DFT results

compound; symmetry; method; remark; result
ordered Hf₀.₂₅Zr₀.₇₅Cl₂; R3m; PET-OMat-S+D3(BJ) (machine-learned potential); -; "elastic constant C44 9.35 GPa; highest zone-centre vibration of the computed cell 332.2 cm⁻¹; energy of mixing from ZrCl2 and HfCl2 in the R3m structure 0.275 meV/atom; Poisson's ratio (Hill average) 0.228"
CaLaAsSe; R3m; DFT (r2SCAN); without LO-TO splitting; top optical phonon 212 cm-1
Cr₃Ta₄; P6/mmm; hybrid DFT (HSE06); without LO-TO splitting; top optical phonon 308 cm-1
N₄Nb₃Zr; I4/mmm; PET-MAD-S 1.6 (machine-learned potential); -; volume 11.1 Å³/atom
BPTa₂; P6₃/mmc; hybrid DFT (HSE06); without LO-TO splitting; top optical phonon 674 cm-1
VW; P4/nmm; revTPSS; -; volume 14.4 Å³/atom
Ag₂CaGaS₄; I4̄2m; vdW-DF3-opt2; -; density of states within about 0.2 eV of the Fermi level 0.274 states/eV per atom
AgCl₆Cs₂Rh; P3̄m1; DFT (PBEsol); -; elastic Debye temperature 120.8 K